DFT results

2H-silver gallium oxide | r2SCAN | highest polar longitudinal frequency 687 cm-1
yttrium rhodium silicide Y₂RhSi₃ [P6₃/mmc] | r2SCAN | phonon-limited resistivity at 300 K 35.0 μΩ cm